Simulation summary

CsPaTe3 (Pm-3m) by r2SCAN -> r2SCAN high-frequency relative permittivity 14.07
Mg2TiO4 (Pnma) by r2SCAN -> r2SCAN high-frequency relative permittivity 3.38
Li3AlP2 (Cmce) by r2SCAN -> r2SCAN high-frequency relative permittivity 6.29
bismuth tellurium bromide (BiTeBr) (P3m1) by r2SCAN -> r2SCAN high-frequency relative permittivity 9.18
Li2Pd3O7 (P3) by r2SCAN -> r2SCAN high-frequency relative permittivity 6.61
Ge2HS4Cl (P1) by r2SCAN -> r2SCAN high-frequency relative permittivity 4.29
LiScSiO4 (Pmn21) by r2SCAN -> r2SCAN high-frequency relative permittivity 3.23
TlPbPS4 (Pnma) by r2SCAN -> r2SCAN high-frequency relative permittivity 6.73
sodium cyanate (NaOCN) (Pmn2_1) by r2SCAN -> r2SCAN high-frequency relative permittivity 2.21
NaLu2AuO4 (P-3m1) by r2SCAN -> r2SCAN high-frequency relative permittivity 4.54
Na3AlP2 (Ibam) by r2SCAN -> r2SCAN high-frequency relative permittivity 5.68
Pt2HfO6 (P-31m) by r2SCAN -> r2SCAN high-frequency relative permittivity 7.00